* Hg2GeO4 [Fddd]: r2SCAN meta-GGA ΔE_f -1.01 eV per atom
* molybdenum ditelluride [Pnnm]: optPBE-vdW D(E) averaged from about 0.2 eV below to about 0.2 eV above E_F 0.424 states/eV per atom
* Ni5AgPtFe [P4/mmm]: HSE06 hybrid DFT ΔE_f -0.07 eV per atom
* PtMn2Ge [P4/mmm], ε_[100] = -2.4%, uniaxial: PBEsol+DMFT largest paramagnetic-state d-shell local moment at long times 3.496 Bohr magnetons, maximum instantaneous local moment of a d shell 3.663 Bohr magnetons
* GaSe [Fm-3m]: OFR2 D(E) averaged from about 0.2 eV below to about 0.2 eV above E_F 0.410 states/eV per atom, average v_F 9.781 10⁵ m/s
* hexagonal tungsten disilicide, ε_[11-20] = +0.8%, uniaxial: M06-HF calculated band gap 4.87 eV; vs experiment: WSi2 (hexagonal, P6222): band gap 0.4 eV (film, thermal gap from intrinsic region above 800 K, metastable phase, sheet resistivity vs temperature)
* MAX-phase niobium gallium carbide: HSE06 hybrid DFT (remark: without LO-TO splitting) top zone-centre optical mode 662 cm-1
* Al2Ag4YGd5 [I4/mmm]: SevenNet-0 (machine-learned potential) S-wave velocity of the polycrystalline material 1.431 km s⁻¹, Debye temperature Θ_D from the average sound velocity 165.1 K